Simulation summary

[mBEEF] VNbCSn (space group P-3m1), neutral H interstitial, 32-atom cell: density of states within about 0.4 eV of the Fermi level = 0.579 states/eV per atom
[HISS] Cu₂GeS₃ (copper germanium sulphide) (space group Imm2), Te at the S position (TeS) (next to 2 Cu and 2 Ge), 1 out of 15: density of states within about 0.4 eV of the Fermi level = 0.002 states/eV per atom
[optB88-vdW] TaMo₄Si₃ (space group C2/c): density of states within about 0.4 eV of the Fermi level = 0.646 states/eV per atom
[rev-vdW-DF2] Sr2CaPd3Sb4 (space group C222): density of states within about 0.4 eV of the Fermi level = 0.432 states/eV per atom
[r2SCAN] WAl12 (space group Im-3), Sb substituting for W, 1 in 4: density of states within about 0.4 eV of the Fermi level = 0.310 states/eV per atom
[TM] Co₂Pd₂PtMn₄ (space group C2/m): density of states within about 0.4 eV of the Fermi level = 1.057 states/eV per atom, spin polarisation near the Fermi level = 22.03 %, largest spin moment on one atom = 3.442 μB
[SCAN] L12 TaCo₃: density of states within about 0.4 eV of the Fermi level = 0.745 states/eV per atom
[HISS] CaMgIn (space group I4/mmm), neutral O interstitial (Oᵢ), 30 atoms/cell: density of states within about 0.4 eV of the Fermi level = 0.503 states/eV per atom
[r²SCAN+SOC] La₁₄InSn (space group P4/mmm), neutral La monovacancy (VLa) (site 1 of 5), 32 atoms/cell: density of states within about 0.4 eV of the Fermi level = 1.363 states/eV per atom
[v2-sregTM] Sr₂Cu₃O₅ (space group Immm): density of states within about 0.4 eV of the Fermi level = 0.447 states/eV per atom
[MS-PBEl] CrPd₅P (space group P4/mmm), neutral Pd monovacancy (VPd) (12-fold site), 28 atoms/cell: density of states within about 0.4 eV of the Fermi level = 0.625 states/eV per atom, spin polarisation near the Fermi level = 63.48 %, net spin moment of the cell = 13.81 μB, largest spin moment on one atom = 3.416 μB
[HSE06] Ti₂MoPd (space group P4/mmm): density of states within about 0.4 eV of the Fermi level = 0.495 states/eV per atom
[LDA] Y₄InSe₃ (space group I4/mmm): density of states within about 0.4 eV of the Fermi level = 0.312 states/eV per atom
[PBEsol] Sc5InAl2 (space group I4/mcm), neutral In-on-Sc antisite (12-fold site), 32-atom cell: density of states within about 0.4 eV of the Fermi level = 1.034 states/eV per atom
[rVV10] PtTe (space group R3̄m), Na at the Pt position (NaPt), 1 out of 14: density of states within about 0.4 eV of the Fermi level = 0.548 states/eV per atom
[HSE06] CaLaInSn (space group F4̄3m), neutral Sn-on-Ca antisite (SnCa), 32 atoms/cell: density of states within about 0.4 eV of the Fermi level = 0.516 states/eV per atom
[WC] ZrAuCu₄ (space group F4̄3m), neutral Au monovacancy (VAu), 24 atoms/cell: density of states within about 0.4 eV of the Fermi level = 0.487 states/eV per atom
[r2SCAN] ScAuSi (space group P-6m2) (remark: doubtful: the average over energy may be far from the value at the Fermi level itself, and can even change the other way): density of states within about 0.4 eV of the Fermi level = 0.386 states/eV per atom
[r2SCAN] Na2MgIrO4 (space group P2/m), N substituting for O (6-fold site), 4.17% N: density of states within about 0.4 eV of the Fermi level = 0.249 states/eV per atom, spin polarisation near the Fermi level = -42.62 %, net spin moment of the cell = 6.902 μB, largest spin moment on one atom = 0.713 μB
[r²SCAN+D3(BJ)] CaLa2Zn (space group P4/mmm): density of states within about 0.4 eV of the Fermi level = 1.098 states/eV per atom
[r2SCAN] Zr4CoAg (space group P4/mmm), neutral Ag vacancy, 24-atom cell: density of states within about 0.4 eV of the Fermi level = 0.695 states/eV per atom, spin polarisation near the Fermi level = -3.15 %, net spin moment of the cell = 4.399 μB, largest spin moment on one atom = 1.518 μB
[HSE06] ordered CaIrGe₀.₅Si₀.₅ (space group P4mm), neutral Ir-on-Ge antisite (IrGe), 24 atoms/cell: density of states within about 0.4 eV of the Fermi level = 0.328 states/eV per atom
[WC] HfMoAs (space group P31m), neutral Mo vacancy, 27-atom cell: density of states within about 0.4 eV of the Fermi level = 0.500 states/eV per atom
[HSE06] Sr2NiTaO6 (space group I4/m): density of states within about 0.4 eV of the Fermi level = 0.023 states/eV per atom, spin polarisation near the Fermi level = 99.82 %, largest spin moment on one atom = 0.941 μB
[rev-vdW-DF2] ordered PtS₀.₅Se₁.₅ (space group P3m1), neutral S monovacancy (VS), 24 atoms/cell: density of states within about 0.4 eV of the Fermi level = 0.326 states/eV per atom
[r²SCAN+D3(BJ)-ATM] Hf4ZrSe8Te2 (space group P3m1), neutral Hf vacancy (site 2 of 4), 45-atom cell: density of states within about 0.4 eV of the Fermi level = 0.137 states/eV per atom
[PBEsol] Zr₃CN (space group R3m), Hf at the Zr position (HfZr) (next to 3 N), 1 out of 21: density of states within about 0.4 eV of the Fermi level = 0.541 states/eV per atom
[LDA] Ni9GeSb2 (space group P4/mmm), Pt substituting for Ni (site 4 of 4), 11.1% Pt: density of states within about 0.4 eV of the Fermi level = 0.688 states/eV per atom
[HSE06] LaRuSn₃ (space group I4mm), Sb at the Sn position (SbSn) (6-fold site), 1 out of 15: density of states within about 0.4 eV of the Fermi level = 0.323 states/eV per atom
[PBEsol] MgTiFe₄ (space group F4̄3m) (remark: doubtful): density of states within about 0.4 eV of the Fermi level = 0.807 states/eV per atom, spin polarisation near the Fermi level = 6.94 %, largest spin moment on one atom = 1.550 μB
[vdW-DF-C09] LaYRu2Zn (space group Cm), Hf substituting for Y, 1 in 6: density of states within about 0.4 eV of the Fermi level = 0.801 states/eV per atom
[r2SCAN] Sc₂Cu₂Bi (space group P4/mbm), neutral Sc-on-Bi antisite (ScBi), 30 atoms/cell: density of states within about 0.4 eV of the Fermi level = 0.594 states/eV per atom